DD-PBE0 run on F on O's site in amorphous InGaZnO4 (cooled at 270 K/ps), at an O site originally bonded to Ga at 1.83 Å, Zn at 2.02 Å, In at 2.14 Å, In at 2.21 Å, Fermi level at the conduction band minimum, against ½F2 and ½O2 (remark: a learned potential made the glass; not checked against measurements; one site in one model) finished: formation energy (charge +1) = 0.29 eV
r2SCAN+rVV10 run on freestanding (001)-oriented monoclinic Hf0.5Zr0.5O2 (P21/c) thin film with a thickness of 8 cation layers, plane-by-plane Hf/Zr ordering, uncovered surfaces (remark: this method missed its lab check) finished: change from the bulk in the spacing between cation layers 7 and 8 (counted from the face with the higher vacuum level) = 1.5 %
LAK on r2SCAN geometries run on amorphous InGaZnO_x (In/Ga/Zn molar ratio 1/2/1), H atom (neighbours Ga at 1.58 Å (which has 3 O), Ga at 1.98 Å (4 O); nearest O at 2.35 and 2.54 Å) at an O vacancy holding one H (charge -1; as H on metal; the missing O was bonded to 3 Ga; nearest metals Ga at 1.4 Å, Zn at 2.0 Å, Ga at 2.3 Å, Zn at 3.0 Å and Ga at 3.2 Å) (remark: such values missed their lab check, which had only other elements; a learned potential made the glass; metals trap two of the electrons, and in HSE06 such forms are almost never as stable as charge +1) finished: quadrupole coupling C_Q of ²H = 0.074 MHz, field-gradient asymmetry η = 0.31
ωB97M-V/SMD//B3LYP-D4 run on aqueous reaction between the HF2⁻ anion and Si(OH)3-CH2SiH3 (a cluster analogue of SiC or SiCO) that breaks the Si–C linkage, 2 additional explicit water molecules, 1 M etchant, associative mechanism (remark: this method missed its lab check) finished: Gibbs energy of the reactant complex relative to the separated reactants (25 °C) = 6.7 kJ/mol, Gibbs energy of the first transition state relative to the separated reactants (Si-F forms, 25 °C) = 53.1 kJ/mol, Gibbs energy of the intermediate relative to the separated reactants (adduct, 25 °C) = 33.4 kJ/mol, Gibbs energy of the second transition state relative to the separated reactants (Si-C breaks and H transfer, 25 °C) = 148.1 kJ/mol, Gibbs energy of the product complex relative to the separated reactants (25 °C) = -83.3 kJ/mol
RPBE + transition-state theory with a kT/h prefactor run on O vacancy near the interface of SiO2 on the polar faces of 4H-SiC, 3.1 Å into the amorphous SiO2 from interface 1, the Si face, (0001), of 4H-SiC against SiO2, total charge 0, reaction: Si-Si + H2O → Si-OH + H-Si (remark: one path at one site in one model; a route with other bond changes is lower; more than one step, with one saddle converged; not checked against measurements) finished: log10 of the zero-point-corrected forward rate per second (at 125 °C) = -25.1, log10 of the zero-point-corrected forward rate per second (at 400 °C) = -9.3, log10 of the zero-point-corrected reverse rate per second (at 125 °C) = -33.4, log10 of the zero-point-corrected reverse rate per second (at 400 °C) = -14.3
r2SCAN meta-GGA run on amorphous InGaZnO_x (In/Ga/Zn molar ratio 4/2/3), O atom (bonded to 2 In and 1 Ga; 3.37 Å from the defect) at an O vacancy (charge +2; the missing O was bonded to 2 In, 1 Ga and 1 Zn; nearest metals Ga at 2.0 Å, In at 2.1 Å, In at 2.5 Å, Zn at 2.6 Å and Zn at 3.2 Å) (remark: such values missed their lab check; a learned potential made the glass) finished: quadrupole coupling C_Q of ¹⁷O = 3.73 MHz, field-gradient asymmetry η = 0.76
PBE0-D3(BJ) run on gas-phase reaction BiH2(vinyl) → BiH + C2H4 finished: magnitude of the transition state's imaginary frequency = 1014 cm-1, Bi-H distance in the transition state (breaking bond) = 1.867 Å, Bi-C distance in the transition state (breaking bond) = 2.316 Å, C-H distance in the transition state (forming bond) = 1.498 Å
optB88-vdW//rev-vdW-DF2 run on elementary step MoOCl4* → MoCl4* + O* on O-covered Mo(321) with 10.8 preadsorbed O atoms per nm², supercell area of 1.11 nm² (remark: the same calculation in rev-vdW-DF2 missed its lab check on clean surfaces' barriers; the layer rearranges into a higher form than its reference, and a lower one may exist; it may split as it lands; the barrier may be far too high, as the top wasn't joined to the reactant; no saddle, as the path falls straight to the products) finished: energy of the proposed path's top above the adsorbed reactant = 0.63 eV
transition-state theory on HSE06-D3(BJ)//r2SCAN+rVV10 with a ωB97M-V cluster correction run on (110) surface of germanium with every outermost atom terminated by a single hydrogen atom, etch step (*Ge)(*GeH)2GeH + NH3(g) → (*Ge)(*GeH)GeH(NH2) + *GeH2 (NH3 breaking the Ge-Ge chain bond), cell area 1.36 nm² (remark: r2SCAN+rVV10 missed its lab check on barriers) finished: log10 of the rate of crossing the barrier in s⁻¹ (from the gas at 1 Torr, per free site, 25 °C) = -28.2, log10 of the rate of crossing the barrier in s⁻¹ (from the gas at 1 Torr, per free site, 250 °C) = -15.1, log10 of the rate of crossing the barrier in s⁻¹ (from the gas at 1 Torr, per free site, 600 °C) = -8.0, log10 of the rate constant of crossing the barrier in s⁻¹ (from the adsorbed state, 25 °C) = -22.0
r2SCAN+rVV10 run on one Rh atom on unsupported monolayer 1H-MoS2 with a 21.8° tilt boundary of pentagon-heptagon pairs, S-S bonded, in its most strongly bound position finished: distance from the sheet's mid-plane = 0.00 Å, Bader charge of Rh = 0.10 e, shortest Rh-S distance = 2.27 Å, shortest Rh-Mo distance = 2.69 Å
PBE0-D3(BJ)/SMD//B3LYP-D4 run on Si–N bond cleavage in the silicon nitride cluster model Si(NHSiH3)2F-NHSiH3 by HF with H3PO4 in aqueous solution, with 3 extra water molecules treated explicitly, 1 mol L⁻¹ preassembled etchant, via an associative pathway (remark: this method missed its lab check) finished: Gibbs energy of the third intermediate relative to the separated reactants (adduct, 25 °C) = -13.9 kJ/mol, Gibbs energy of the fourth transition state relative to the separated reactants (2 H transfers, 25 °C) = -8.5 kJ/mol, Gibbs energy of the fourth intermediate relative to the separated reactants (adduct, 25 °C) = -43.2 kJ/mol, Gibbs energy of the fifth transition state relative to the separated reactants (Si-N breaks, 25 °C) = -4.0 kJ/mol, Gibbs energy of the product complex relative to the separated reactants (25 °C) = -44.8 kJ/mol
optB88-vdW//rev-vdW-DF2 run on surface-bound SiCl2I2 on silicon-terminated C54-TiSi2(111) (remark: the same calculation in rev-vdW-DF2 missed its lab check) finished: adsorption energy (negative if bound) = -0.69 eV, formation energy (against HCl(g), SiH4(g), HI(g) and H2(g)) = -3.64 eV
HSE06 hybrid DFT run on HfO2/Ge(001) stack, O atom (bonded to 3 Hf at 2.02 to 2.35 Å; 5.9 Å into the amorphous HfO2 from the interface) in a stack (remark: one small model of the interface) finished: intrinsic-atomic-orbital (IAO) charge of O (ground state) = -0.77 e
transition-state theory on HSE06-D3(BJ)//r2SCAN+rVV10 run on amorphous SiO2 with 4.1 OH per nm², reaction O-[C2H6ClSi]* + Ru(EtCp)2 → O-Ru(EtCp)* + [C2H6ClSi]EtCp (Ru(EtCp)2 = bis(ethylcyclopentadienyl)ruthenium) at a full inhibitor layer of dichlorodimethylsilane (bound by SiMe2Cl2 + H* → SiC2H6Cl* + HCl; 2.8 per nm²), 1.45 nm² cell, gas at 10 Pa (remark: not checked against measurements; from a constrained structure, not a true saddle; one patch of a glass that a learned potential made; the final products' energy is unknown; the slab has a lower form; with estimated vibrations) finished: log10 of the net rate per site in s⁻¹, ignoring competing reactions (150 °C) = -58.1, log10 of the net rate per site in s⁻¹, ignoring competing reactions (250 °C) = -47.7, log10 of the net rate per site in s⁻¹, ignoring competing reactions (350 °C) = -40.5
DD-RSH-CAM run on wurtzite CdSe (P63mc), interstitial Ti (remark: this charge state isn't settled) finished: distance from the Ti atom to its nearest neighbour, Se (charge +3) = 2.61 Å, distance from the Ti atom to its nearest neighbour, Se (charge +2) = 2.84 Å
PBEsol ΔSCF on r2SCAN geometries run on c-BN, B self-interstitial (B_i), charge +1, atom: N with 4 B at 1.43 to 1.63 Å, 1.4 Å from the defect (remark: such values missed their lab check) finished: core-level N 1s binding-energy shift (relative to the perfect crystal) = 0.89 eV